Computed values

We ran PBEsol on zinc telluride (space group No. 181) (+2.25% shear strain between [0001] and [1-100]) and found that its frequency of the lowest Γ-point optical mode (negative values denote imaginary frequencies) is 43.24 cm^-1.
When Cu<sub>2</sub>KNaSe<sub>2</sub> (space group No. 164) is calculated with PBEsol, the frequency of the lowest Γ-point optical mode (negative values denote imaginary frequencies) is 49.75 cm^-1.
When Na<sub>2</sub>NbO<sub>4</sub>Tl (space group No. 121) (-3% biaxial strain in the (001) plane) is calculated with r²SCAN+D3(BJ), the frequency of the lowest Γ-point optical mode (negative values denote imaginary frequencies) is 39.29 cm^-1, the mean electronic dielectric constant ε<sub>∞</sub> is 3.673, the long-wavelength index of refraction (isotropic average) is 1.916 and the Δn (n<sub>e</sub> − n<sub>o</sub>) is -0.076.
We ran PET-OMat-S (machine-learned potential) on Lu<sub>2</sub>Ni<sub>3</sub>Ru (space group No. 166) (-2.4% biaxial strain in the (10-10) plane) and found that its frequency of the lowest Γ-point optical mode (negative values denote imaginary frequencies) is 96.00 cm^-1.